Simulation summary

r2SCAN run on Zr₈ON₂ (C2/m) finished: states at the Fermi level = 0.58 per eV per atom